Si dangling bond (backed by two Si and one O) with added H near the interface of SiO2 on Si0.75Ge0.25(001) strained to Si, 0.8 angstroms inside the Si0.75Ge0.25 from interface 2 / r²SCAN (remark: one site in one model; a lower structure may be missing; the same calculation in HSE06 missed its lab check) / energy gained by binding H, relative to interstitial H 8.3 Å into Si0.75Ge0.25, for E_F at the Si0.75Ge0.25 valence-band edge 2.25 eV / binding energy (bound if positive) versus interstitial H at a depth of 8.3 Å in Si0.75Ge0.25, Fermi energy at mid-gap of Si0.75Ge0.25 2.52 eV / binding energy (positive if bound) relative to interstitial H 8.3 Å into the Si0.75Ge0.25, Fermi level at the CBM of Si0.75Ge0.25 2.24 eV